Computed values

Crystal  Case  Functional  Remark  ¹¹⁵In quadrupole coupling C_Q (eQV_zz/h) [MHz]
amorphous 1:2:1 indium-gallium-zinc oxide  In atom (bonded to 6 O at 2.05 to 2.47 Å), quenched sample no. 4, free of defects  LAK on r²SCAN geometries  such values missed their lab check, which had only other elements; a learned potential made the glass; the sign means little, as η is near 1  -161
amorphous 5:1:6 indium-gallium-zinc oxide  In atom (bonded to 6 O; 3.59 Å from the defect) at an O vacancy (charge 0; the missing O was bonded to 1 In and 3 Zn; nearest metals In at 1.5 Å, Zn at 1.8 Å, Zn at 1.9 Å, Zn at 2.6 Å and Zn at 3.0 Å)  LAK on r²SCAN geometries  such values missed their lab check, which had only other elements; a learned potential made the glass  238